Simulation summary

HfPdCuIn (space group F-43m) by LDA => lowest optical phonon at the zone centre (negative if imaginary) 117.7 cm⁻¹
NiSiO3 (space group R-3), -0.75% uniaxial strain along [0001] by rigid-ion Morse (force field) => lowest optical phonon at the zone centre (negative if imaginary) 170.7 cm⁻¹
Zr3Ti3MgSe2 (space group P-62m, hexagonal) by SevenNet-0 (machine-learned potential) => lowest optical phonon at the zone centre (negative if imaginary) 86.86 cm⁻¹
Au2In2S3Se (space group C2, monoclinic) by PET-MAD-S 1.6 (machine-learned potential) => lowest optical phonon at the zone centre (negative if imaginary) 51.15 cm⁻¹
ReNi5 (space group Cmmm, orthorhombic) by r²SCAN => lowest optical phonon at the zone centre (negative if imaginary) 154.9 cm⁻¹
V9Ti2Re (space group Cmmm, orthorhombic), +1% biaxial strain in the (010) plane by GGA-PBEsol => lowest optical phonon at the zone centre (negative if imaginary) 134.4 cm⁻¹
CoSi (space group Pnma) by HSE => lowest optical phonon at the zone centre (negative if imaginary) 139.2 cm⁻¹
Cs2SnCd2Te4 (space group C2/m, monoclinic), on the lattice of Rb2SnCd2Te4 by GGA-PBEsol => lowest optical phonon at the zone centre (negative if imaginary) 38.66 cm⁻¹, mean electronic relative permittivity 8.635, long-wavelength refractive index (mean over directions) 2.939